formula	space group	system	experiment	functional	remark	result
monoclinic HfSiC2	Pm	-	-	PET-OMat-S (machine-learned potential)	-	wavenumber of the lowest-lying optical phonon at the Brillouin zone centre (negative if imaginary) 74.96 1/cm
hexagonal ordered Sn1.5Ge0.5C	P6_3mc	+3% isotropic strain within the (11-20) plane	-	PET-OMAD-S (machine-learned potential)	-	atomic volume 20.0 Å^3/atom
tetragonal BaSrTi2O6	P4/mmm	ordering with P4/mmm symmetry, 67% of pairs unlike	Ba0.5Sr0.5TiO3 (alloy, Pm-3m): optical gap 3.96 eV (film)	HSE03	doubtful: the cells may differ in a second way, such as a distortion that only some of them made, so their differences needn't come from the stated change	computed E_gap 2.91 eV
tetragonal Ca2TiMnO6	P4/mmm	-	-	DFT-PBEsol	not the ground state	lattice constant a 3.792 Å; unit cell dimension c 7.530 Å; calculated density 4.277 g/cm3; average nearest-neighbour interatomic distance 2.024 Å
orthorhombic Au3TaSe2Te2	Cmm2	-	-	DFT-PBEsol	-	atomic volume 28.3 Å^3/atom
trigonal GeBi4Te7	P-3m1	+2% isotropic strain within the (0001) plane	GeBi4Te7 (P-3m1): electron mass 0.27 m_e (conductivity mass, strongly degenerate n-type, reflectivity)	DFT (LDA)	doubtful: the gap is so narrow that the bands may be inverted	effective mass of electrons 0.11 mₑ
monoclinic SnSi2CGe2	Cm	+1.2% isotropic strain within the (001) plane	-	DFT-PBE	doubtful	electronic DOS in a window of about ±0.2 eV centered on the Fermi energy 0.156 states/eV per atom
TiW	P21/m	+0.5% biaxial strain in the (001) plane	-	DFT-r2SCAN	-	wavenumber of the lowest-lying optical phonon at the Brillouin zone centre (negative if imaginary) 134.7 1/cm
cubic Y6AlGaC2	Fm-3m	-	-	DFT-PBEsol	-	lattice constant a 9.643 Å; calculated density 4.846 g/cm3; average nearest-neighbour interatomic distance 2.611 Å
hexagonal ordered Ta0.5Nb0.5N	P-6	-1% isotropic strain within the (0001) plane	-	MACE-MPA-0 (machine-learned potential)	-	atomic volume 11.2 Å^3/atom
tetragonal Th2N2Se	I4/mmm	-	-	DFT-PBEsol	-	bulk modulus K 88 GPa
rhombohedral HfW4C5	R-3m	-	-	PET-OMat-S (machine-learned potential)	without LO-TO splitting	highest phonon wavenumber at q = 0 (without LO–TO splitting) 678 1/cm